{"formula": "SnGe₂S₃", "sg": "P3m1", "xc": "r²SCAN", "remark": "doubtful: it relaxed to a cell whose proportions differ from the given one's by over 8%", "theoretical Eg [eV]": 0.42}
{"formula": "LiNbO3-type LiTaO₃", "case": "biaxial ε∥ = +2.25%, (0001) plane", "xc": "GGA-PBEsol", "theoretical Eg [eV]": 3.62, "experiment": "unstrained LiTaO3 (R3c): band gap 4.8 eV"}
{"formula": "Mg₆CdZnO₈", "sg": "P4/mmm", "case": "uniaxial strain ε = +2% along [001]", "xc": "HSE", "theoretical Eg [eV]": 2.74}
{"formula": "PtSSe", "case": "two-dimensional crystal", "xc": "r²SCAN", "theoretical Eg [eV]": 1.76}
{"formula": "TaNbSe₅", "sg": "Pm", "xc": "rSCAN", "theoretical Eg [eV]": 0.00}
{"formula": "MgY₂NiCd", "sg": "Cmmm", "case": "at the lattice parameters of MgY₂NiCu", "xc": "LAK", "theoretical Eg [eV]": 0.00}
{"formula": "Sc2InN3", "sg": "Immm", "xc": "LDA (VWN)", "theoretical Eg [eV]": 1.04}
{"formula": "TiGeSiO6", "sg": "P2", "case": "-2.4% uniaxial strain along [001]", "xc": "mBJ", "theoretical Eg [eV]": 5.12}
{"formula": "In2GaAlP4", "sg": "R3m", "xc": "GGA-PBEsol", "theoretical Eg [eV]": 0.81, "experiment": "Al0.25Ga0.25In0.5P (alloy, F-43m): band gap 2.25 eV (disordered alloy, at direct-indirect crossover composition)"}
{"formula": "BiSbTe₃", "sg": "R3m", "xc": "HSEsol", "theoretical Eg [eV]": 0.26}
{"formula": "In₃Ga₂Al₃N₈", "sg": "Pm", "xc": "r²SCAN", "theoretical Eg [eV]": 1.55}
{"formula": "TaW₂MoS₈", "sg": "P6̄m2", "case": "biaxial ε∥ = -1%, (0001) plane", "xc": "DFT-LDA", "theoretical Eg [eV]": 0.00}